tetragonal Mg4SSeTe2 (space group P4mm, #99) was studied in DFT (LDA), where its hole mass (harmonic mean over directions) equals 0.540 m_e.
Within DFT-r2SCAN, monoclinic GaAlP2O8 (space group C2, #5) (1/1 superlattice) is found to have a hole mass (harmonic mean over directions) of 3.073 m_e.
Within GLLB-SC, monoclinic Sn2Ge2SSe3 (space group Pm, #6) (2/2 superlattice) is found to have a hole mass (harmonic mean over directions) of 0.342 m_e.
Within PBE+D3, tetragonal SrO2 (space group I4/mmm, #139) is found to have a hole mass (harmonic mean over directions) of 2.610 m_e.